First-principles data

Si3N4 with an overlayer of SiO2, Si atom (bonded to 3 N at 1.82 to 1.93 Å; 5.5 Å from the defect's centre; 2.1 Å into the amorphous Si3N4 from the interface) at a Si dangling bond (backed by three N) with Al in place of the Si (charge -3; spin moment 1 μB; 2.1 Å into the amorphous Si3N4 from the interface) in a stack by PBEsol ΔSCF on HSE06 geometries (remark: atoms' shifts narrowly missed their lab check; one small model of the interface; the frozen core made Si's shifts 12% too large in test molecules) -> initial-state part of ΔEB(Si 2p) w.r.t. the mean EB of interior sites in amorphous Si3N4 with the defect absent -2.57 eV, total minus initial-state Si 2p BE shift, both measured from the mean line inside the amorphous Si3N4 with the defect absent -0.21 eV